a single Ni adatom on bare rutile TiO2(110) (unreacted with the surface) was studied in r²SCAN+rVV10 (remark: this method missed its lab check; depends on the slab's thickness), where its −E_ads, relative to the free atom (positive for stable adsorption) equals 2.65 eV.

Within DFT (r2SCAN), an O atom (bonded to 3 Ga; 3.51 Å from the defect) at an O vacancy (charge +2; the missing O was bonded to 1 In, 2 Ga and 1 Zn; nearest metals In at 2.0 Å, Ga at 2.3 Å, Zn at 2.4 Å, Ga at 2.4 Å and In at 2.7 Å) in amorphous multicomponent oxide with In, Ga and Zn cations in a mole ratio of 1:3:2 (remark: not checked against measurements; a learned potential made the glass; includes a lasting rearrangement of the glass; without the cell's charged background, about 0.2 eV higher per unit of positive charge; with the core hole its sign may differ) is found to have an initial-state O 1s core-level binding energy shift relative to the O average in the defect-free film of 0.26 eV and an O 1s binding energy shift without final-state effects, relative to the same atom in the absence of the defect of 0.61 eV.

A knocked-on aluminum atom in aluminium trifluoride (AlF3) (α-AlF3 structure, bonded to 6 F, 176-atom cell at 0 K, kicked along [1 -0.14 -0.86 -0.18], 22° from pointing at a bonded neighbour, on a line that passes 0.5 Å from the F atom 4.1 Å ahead, one trajectory after a recoil of 56.3 eV) was studied in r²SCAN molecular dynamics, where its kinetic energy of the primary knock-on atom at 405.87 fs equals 0.12 eV and its kinetic energy of the primary knock-on atom at 609.49 fs equals 0.07 eV.

the transition structure for PtCl4(CO)2 formation from PtCl2(CO)2 and Cl2 by gas-phase oxidative addition (singlet path) was studied in ωB97X-D3(BJ) (remark: spin-contaminated), where its length of the breaking Cl–Cl bond equals 2.32 Å, its Mayer bond order (MBO) of the Cl–Cl bond being broken equals 0.72, its forming Pt–Cl bond length equals 2.65 Å and its Mayer bond index for the forming Pt-Cl bond equals 0.34.

Within r²SCAN on HSE06 geometries, Al on Zr's site next to interstitial H in monoclinic ZrO2 (P21/c) (charge -1, spin 1/2, about C1 symmetry, nucleus: Zr with 7 O at 2.05 to 2.30 Å, 5.79 Å from the atom with the most spin) (remark: not checked against measurements; this charge is never the stable one) is found to have a C_Q(⁹¹Zr) of -24.4 MHz.

An iron-for-gallium substitution complexed with a scandium-for-gallium substitution in gallium mononitride (GaN) (charge 0, spin 5/2, about C1 symmetry, nucleus: Ga with 4 N at 1.94 to 1.96 Å, 3.2 Å from the atom with the most spin) was studied in r²SCAN on HSE06 geometries (remark: the isotropic part lacks core polarization; in a test radical the isotropic part was over 25% off the all-electron value), where its isotropic hf interaction constant a of ⁶⁹Ga equals 8.14 MHz and its anisotropic part (A∥ − a_iso)/2 of the ⁶⁹Ga hyperfine interaction equals 1.21 MHz.

AlH3(N(CH3)3) adsorbed on Al-terminated θ-CuAl2(001) precovered with 0.5 iPr-amd per nm² (1.83 nm² cell, iPr-amd: N,N'-diisopropylacetamidinate) was studied in optB88-vdW//rev-vdW-DF2 (remark: the same calculation in rev-vdW-DF2 missed its lab check on clean surfaces; the clean surface's cell may differ in width), where its ΔΔE_ads vs. clean surface (positive = weaker binding) equals 0.07 eV.

Within DFT (r2SCAN), a magnesium-for-indium substitution in bixbyite diindium trioxide (on the In site with 6 O neighbours at a mean 2.19 Å, net spin 1 μB at charge 0 and 0 μB at charge -1, in a metastable form at charge -1) (remark: the same atoms are lower as another defect; such barriers missed their lab check, and real ones can be far lower) is found to have a ΔE_b for electron capture, q = 0 (classical, from potential energy curves along the configuration coordinate) of 0.04 eV.

Within HSE06 ΔSCF on r²SCAN+rVV10 geometries, a C atom (in CH3In; bonded to 3 H and In) of the adsorbed product of the step O-H* + O-InMe2* → (O)2InMe* + CH4 (earlier: InMe3 binds at O-H and loses Me as CH4) on hydroxylated rutile SnO2(110), with 4.7 terminal OH and 4.7 bridging OH per nm² (coverage 0.78 per nm²) (remark: not checked against measurements; the product may have lower forms) is found to have a C 1s BE shift relative to C coordinated to 3 H and one In in trimethylindium (TMI) vapor of 0.00 eV.

A boron-for-carbon substitution complexed with a chlorine-for-carbon substitution in 4H-carborundum (P6_3mc) (4H polytype, charge +1, spin 1/2, on the hexagonal site of C and the quasi-cubic site of C, about Cs symmetry, nucleus: Si with 3 C at 1.83 to 1.84 Å, 1 Cl at 2.49 Å and 3 Si at 2.61 to 2.62 Å, with the most spin) was studied in DD-PBE0 on HSE06 geometries, where its spin-up minus spin-down electron count in the atom's Voronoi cell equals 0.324 electrons.

Within r²SCAN+rVV10 on rescaled rev-vdW-DF2 geometries, subsurface interstitial F under the Si-terminated C49-TiSi2(021) surface (axes a < c < b, 1.2 F atoms/nm², most stable site 2.37 to 4.73 Å deep) (remark: the same calculation in rev-vdW-DF2 missed its lab check on pure metals; the real surface would probably be partly covered by its own adatoms; metastable, as a structure with a displaced host atom lies lower) is found to have a ΔE_abs = E(host + F) + ½ E(H2, gas) − E(host) − E(HF, gas) of 2.74 eV and an energy relative to adsorbed F of 4.14 eV.

The etch step (*O)SiF3 + HF(g) + NH3(g) → *OH + NH3(g) + SiF4(g) (HF breaking the last Si-O back bond, with NH3 as the proton's relay; once the site has reacted with 2 HF) on a-SiO2 (4.1 F/nm²) (at the Si that starts bonded to F at 1.56, F at 1.57, F at 1.57 and O at 1.60 Å, whose 1.60 Å bond breaks, 1.45 nm² cell) was studied in rev-vdW-DF2//r²SCAN+rVV10 (remark: r2SCAN+rVV10 missed its lab check on barriers; a barrierless path may exist; a higher saddle may lie on the way; a proton is already shared or passed in the adsorbed state; one patch of a glass that a learned potential made; one site of one small amorphous model; the saddle covers only a later part of the step; the surface is metastable, as it has a lower form), where its E(TS) − E(adsorbed reactants) equals 0.74 eV and its overall E_a (max. rise from any state to a later one, incl. desorption) equals 1.34 eV.

The band of the antisymmetric Hf-O stretch of O bonded to two Hf and Ru (mixed with the antisymmetric Hf-O stretch of O bonded to three Hf and Ru; Ru-C stretch of CH bonded to two C and Ru; one mode per cell) at the reacting site after the step O-H* + RuCp2 → O-Ru(C5H5)* + CpH on hydroxylated monoclinic HfO2(-111) slab carrying 2.3 bridging and 2.3 terminal OH groups per square nanometer (1.3 nm² cell) was studied in rev-vdW-DF2 (remark: not checked against measurements; the product may have lower forms; less sure, as it couples to atoms that were held), where its integrated IR absorption intensity per cell, polarised along the surface normal equals 3.1 km/mol.

Within DLPNO-CCSD(T)/CBS//B3LYP-D4 plus ωB97M-V/SMD solvation, the cleavage of the Si–Si bond in the Si cluster model Si(SiH3)(OH)2-SiH3 by aqueous HF2⁻ (2 further explicit waters, etchant at 1 mol/L, associative path) (remark: this method missed its lab check) is found to have a Gibbs free energy of the reactant complex relative to the separated reactants at 25 °C of 10.9 kJ mol⁻¹, a free energy of TS1 with respect to the isolated reactants at 25 °C (Si–F formation with 2 H transfers) of 54.0 kJ mol⁻¹, a ΔG of the first intermediate (adduct) vs. separated reactants at 25 °C of 32.9 kJ mol⁻¹, a ΔG(TS2, Si–Si cleavage) vs. separated reactants at 25 °C of 59.4 kJ mol⁻¹, a ΔG(separated reactants → Int2) at 25 °C, with the bond cleaved and a new substituent on the central atom of 38.8 kJ mol⁻¹ and a Gibbs free energy of the product complex relative to the separated reactants at 25 °C of -109.1 kJ mol⁻¹.

Within RPBE//rev-vdW-DF2, the reaction SiHF* → SiF* + H* on Co/Si-terminated CoSi2(110) (remark: not checked against measurements) is found to have a ΔE_rxn (species adsorbed separately) of -0.50 eV.

Within hybrid DFT (HSE06), a Si atom (bonded to 3 O at 1.62 to 1.64 Å and 1 Si at 2.39 Å; 1.5 Å from the defect's centre; 1.3 Å into the amorphous SiO2 from the interface) at an O vacancy (charge 0; 2.7 Å into the amorphous SiO2 from the interface) in a stack of SiO2/Si(001) (biaxial strain: 1.5%, compressive) (remark: one small model of the interface) is found to have a ground-state IAO charge of Si of 1.38 e.

An O atom (bonded to 3 Ga; 3.54 Å from the defect) at an O vacancy holding one H (charge -1; as H on metal; the missing O was bonded to 3 Ga; nearest metals Ga at 1.4 Å, Ga at 1.7 Å, Ga at 2.1 Å, Ga at 3.1 Å and Ga at 3.5 Å) in amorphous Ga2O3 was studied in HSE06 on r²SCAN geometries (remark: such values missed their lab check; a learned potential made the glass; metals trap two of the electrons), where its ¹⁷O QCC (C_Q) equals 5.44 MHz.

The reaction Ge-H* + TiCl4 → Ge-TiCl3* + HCl (ligand exchange on a hydrogen-ended surface) on Ge(111), with one H on each top Ge atom (1.25 nm² cell) was studied in transition-state theory on r²SCAN+rVV10 (remark: not checked against measurements), where its log10 k_ads→TS (k in s⁻¹) at 300 °C equals -1.3 and its log10 k_ads→TS (k in s⁻¹) at 400 °C equals 0.7.

aluminum-doped ZrO2 in the polar Pca2_1 phase, Al on 12.5% of cation sites with compensating V_O on 3.12% of O sites ((111) film at +2% biaxial strain, one quasi-random Zr28Al4O62 cell, uniform polarization reversal through the tetragonal structure) was studied in HSE06 on r²SCAN+rVV10 geometries (remark: not checked against measurements; the polar phase is strongly distorted; the tetragonal structure is distorted; the reversed state isn't stable), where its energy barrier to the tetragonal phase equals 7.5 meV per formula unit.

Within RPBE//rev-vdW-DF2, the reaction BH3* → BH2* + H* on Ru(0001) precovered with 23.6 B per nm² (1.02 nm² cell) (remark: the layer has a lower arrangement that the search missed; the saddle has no imaginary mode on a rigid slab; counts from the reactant's rearranged layer; the top may be too high, as its layer is in a higher form than the reactant's; the search may have missed a lower arrangement of the layer) is found to have an apparent activation energy relative to the gas-phase reactant of -1.26 eV and a ΔΔE_TS (covered − clean, each vs. gas phase) of 0.78 eV.

The reaction GaH(g) + H* → GaH2* (insertion in a surface bond) at a surface N atom on hydrogen-covered InN(000-1) (H on three top atoms in four, 1.30 nm² cell) was studied in RPBE//r²SCAN+rVV10 (remark: not checked against measurements), where its ΔE_ads before reaction (negative if bound) equals -0.90 eV and its energy of reaction, from isolated reactants to product equals -0.76 eV.

S-covered ZrN(100) at a coverage of 2.4 S atoms/nm², starting from the clean surface (0.84 nm² cell) was studied in r²SCAN+rVV10, where its average Bader charge on added S atoms coordinated to 2 Zr equals -1.10 e and its d_S-Zr (avg.), added S bound to 2 Zr equals 2.546 Å.

an N vacancy in the near-interface region of SiO2 on polar-face GaN (0.7 Å into the GaN from interface 2, the N face, (000-1), of GaN against SiO2, at a site bonded to 3 Ga + 1 Si) was studied in hybrid DFT (HSE06) (remark: one site in one model; a metastable level; the defect moves or rebonds away from this site; this method missed its lab check; includes rebonding), where its trap energy E_T − E_v in GaN band-edge reference, vertical transition +2 → +1 equals 2.74 eV, its E_relax after vertical transition (+2 → +1) equals 2.44 eV and its ΔQ between the relaxed geometries of charge states +2 and +1 equals 8.7 amu^½ Å.

the reaction Ir(C2H4)2(Cp)* + H* → Ir(C2H4)2* + CpH* on Ir(211) was studied in harmonic transition-state theory on rev-vdW-DF2 (remark: this method missed its lab check on barriers; a lower path, on which other bonds change too, may exist; the path's real top is probably higher; only an estimate, as no saddle converged), where its log10 of the backward rate constant in site⁻¹ s⁻¹ at 300 °C and unit coverages equals -7.4.